Computed values

chalcopyrite LiInTe₂, +1.6% (110) biaxial strain; r²SCAN+D3(BJ) (remark: without LO-TO splitting); ω_max(Γ): 324 cm⁻¹